Computed values

r2SCAN meta-GGA gives AlN (#186) (wurtzite phase, (11-20) biaxial tension, equal in-plane strains, zero stress normal to the plane) an E_strain at 12% biaxial strain of 364.3 meV per atom, an E_strain at 14% biaxial strain of 478.1 meV per atom, an E_strain at 16% biaxial strain of 599.0 meV per atom, an E_strain at 18% biaxial strain of 723.4 meV per atom and an E_strain at 20% biaxial strain of 758.8 meV per atom.

ωB97X-D3(BJ) predicts that gaseous Sc(NCO)3 (name: tris(isocyanato)scandium) has a scandium–nitrogen distance (centre to ligand) of 1.981 Å and a N-Sc-N bond angle of 120 degrees.

r2SCAN meta-GGA gives P42/mnm SnO2 containing 5.7×10²⁰ W atoms/cm³ in place of 2.08% of the Sn atoms (periodic array of neutral dopants, at the undoped r2SCAN lattice, site symmetry mmm) (remark: not checked against measurements) an avg. NN bond length at the W atom of 1.980 Å, a smallest first-neighbour distance around tungsten of 1.953 Å, a longest W nearest-neighbor bond length of 1.994 Å, a distance of W from the ideal lattice position of 0.00 Å, a spin magnetic moment per dopant atom of 1 Bohr magnetons and an average bond length of the replaced host atom before doping of 2.064 Å.

LC-ωPBE-D3(BJ)/SMD//B3LYP-D4 gives Si-Br bond breaking in SiH3-Br (etch species: HF2⁻, solvent: water) (extra explicit waters: 3, etchant: 1 M, mechanism: associative) (remark: this method missed its lab check; no saddle was found, so a constrained structure stands in for it; in ωB97M-V/SMD it lies below a neighboring minimum, so is no barrier from that side) a ΔG‡(TS1) vs. separated reactants (Si–F formation, 25 °C) of 26.1 kJ mol⁻¹.

r2SCAN-D4/SMD//B3LYP-D4 predicts that the aqueous cleavage of the Si-O bond of Si(OH)3-OAl(OH)3⁻ (a cluster model of a silicate of Al) by F⁻ (extra explicit waters: 3, etchant: 1 M, mechanism: associative) (remark: this method missed its lab check; continuum solvation is poor at so high a charge; includes the metal's uptake of water; the metal may hold too few waters; forms with a further bridge, which can be much lower, were left out) has a ΔGRC relative to isolated reactants (T = 25 °C) of 5.8 kJ mol⁻¹, a ΔG‡(TS1) vs. separated reactants (Si–F formation, 25 °C) of 55.3 kJ mol⁻¹, a Gibbs free energy of the intermediate (adduct) relative to the separated reactants at 25 °C of 52.0 kJ mol⁻¹, a ΔG_TS2 (Si-O breaking + 2 H transfers, T = 25 °C, relative to the free reactants) of 86.1 kJ mol⁻¹ and a Gibbs free energy change from the separated reactants to the product complex at 25 °C of 41.3 kJ mol⁻¹.

r2SCAN meta-GGA predicts that iron in an interstitial position in c-Si (total spin moment of 3 μB in the +1 charge state and 2 μB in the 0 charge state) (remark: this level is far from its measurements; this method missed its lab check) has a (+/0) charge transition level above the VBM of 0.14 eV and a donor ionization energy (+/0) of 0.63 eV. Experimentally, Si (Fd-3m) has a defect level above the valence band of 0.4 eV (single crystal, for Fe, interstitial, donor) and a defect level below the conduction band of 0.78873 eV (single crystal, for Fe, donor, neutral interstitial Fe, 0/+, lowest of three series (Fe+ core in ground level), transmission and photothermal ionization).

DD-PBE0 on HSE06 geometries gives the carbon–arsenic complex (C_Si–As_Si) in α-quartz SiO2 (charge 0, spin 1/2, about C1 symmetry, nucleus: O with 1 Si at 1.62 Å and 1 As at 1.73 Å, 1.73 Å from the atom with the most spin, the lower in isotropic coupling's size of 2 such) (remark: this charge is never the stable one) an isotropic part of the ¹⁷O hyperfine tensor of -18.1 MHz, a ¹⁷O anisotropic HFCC A_aniso (A∥ = A_iso + 2A_aniso) of -6.76 MHz, a ¹⁷O quadrupolar coupling constant CQ of -8.44 MHz and a Voronoi spin population of the atom of 0.033 electrons.

LAK on r2SCAN geometries predicts that an In atom (with a share of the trapped electrons; neighbours O at 2.18, 2.18, 2.25, 2.38 and 2.52 Å; nearest metal Zn at 3.23 Å; 5.09 Å from the defect) at interstitial H (charge -1; as a hydroxyl; nearest metals Ga at 2.5 Å, In at 2.8 Å, Zn at 2.8 Å, Zn at 3.2 Å and Ga at 3.3 Å) in a-InGaZnO (In:Ga:Zn = 3:1:2) (remark: such values missed their lab check, which had only other elements; a learned potential made the glass; it may ionize in a larger cell; metals trap two of the electrons, and in HSE06 such forms are almost never as stable as charge +1; the sign means little, as η is near 1) has a ¹¹⁵In quadrupolar coupling constant C_Q of -169 MHz and a quadrupolar asymmetry of 0.81.

scalar-relativistic PBE0 gives an isolated pair of neutral Ca and Co atoms (lowest electronic state found, head-on collision, by centre-of-mass energy) (remark: not checked against measurements) a distance of closest approach r0 at E = 1000 eV of 0.503 Å and a distance of closest approach r0 at E = 3000 eV of 0.336 Å.

rev-vdW-DF2//r2SCAN+rVV10 predicts that the reaction Si2H6(g) + H* → SiH3* + SiH4(g) (exchange with a surface group; the molecule's Si atom bonds to the surface group's H atom, and the rest of the molecule stays on the surface) at a surface P atom on H-terminated InP(001)-(2×2) (one H on each dimer, 1.39 nm² cell) (remark: not checked against measurements) has a transition-state energy above the adsorbed reactants of 1.73 eV, a saddle-point energy relative to the reactant asymptote of 1.25 eV, an Ea,rev (from adsorbed products) of 1.42 eV and an overall barrier height including desorption, max(Ej − Ei) over all states i and later states j of 1.73 eV.

r2SCAN molecular dynamics predicts that one impact of a neutral 25 eV Ar atom on uncovered Cu(111) substrate (incident along the normal, on a line that passes 1.39 Å from Cu at the top and 1.43 Å from Cu at the top, slab at 0 K) (remark: not checked against measurements; one trajectory, not a mean) has a final number of broken substrate bonds of 0.00.

HSE06 hybrid DFT gives a Si dangling bond (backed by three C) with added F near the interface of Al2O3 on 4H-SiC(0001) (0.9 Å into the 4H-SiC from interface 1, the Si face, (0001), of 4H-SiC against Al2O3) (remark: one site in one model; the site was built around H, so may be tight; a lower structure may be missing; not checked against measurements) an energy required to remove the F atom to a free neutral atom at fixed defect charge 0 of 6.14 eV, a binding energy relative to an isolated F atom (positive if bound) with the Fermi level at the 4H-SiC valence band maximum of 4.49 eV, an E_bind(F) (isolated-atom reference, exothermic positive, EF at midgap of 4H-SiC) of 6.06 eV and a binding energy relative to an isolated F atom with the Fermi level at the conduction band minimum of 4H-SiC (positive = bound) of 5.53 eV.

scalar-relativistic Hartree-Fock predicts that an isolated pair of neutral Na and Cs atoms (lowest electronic state found, relative to the separate atoms) (remark: not checked against measurements; the basis may hold a barely bound electron too tightly) has a pair interaction energy at an interatomic distance of 0.35 Å of 3035.3 eV.

r2SCAN+rVV10//rev-vdW-DF2 predicts that the surface reaction cyclo[C(CH2CH3)CH2CH2CH2CH2](ads) → cyclo[C(CH2CH3)CH2CH2CH2CH](ads) + H(ads) on Ni(111) (remark: the same calculation in rev-vdW-DF2 missed its lab check) has an activation energy (Ea) relative to the adsorbed reactant state of 0.33 eV.

r2SCAN-D4//ωB97X-D3(BJ) gives the product complex (PC) for the ligand exchange SiH2I2(g) + Al(C2H5)3(g) → SiHI2CH2CH3(g) + AlH(C2H5)2(g) (spin-zero state) (remark: not checked against measurements) an enthalpy change from the free reactants at 298 K of -59.1 kJ mol⁻¹.

HSE06 hybrid DFT gives interstitial H in the Si4O5N2/Si(001) interface region (depth 8.2 Å in Si (interface 2), bonded to 2 Si in charge state +1 and to 1 Si in charge state -1) (remark: one site in one model; this method missed its lab check) a thermodynamic transition level ε(+1/-1) relative to the Si valence band maximum of 0.83 eV, a trap level depth Ec − Et for the +1/-1 transition, relative to Ec of silicon of 0.29 eV, a (+1/-1) charge transition level above the a-Si4O5N2 VBM of 3.02 eV and an Ec − E(+1/-1), amorphous Si4O5N2 of 2.98 eV.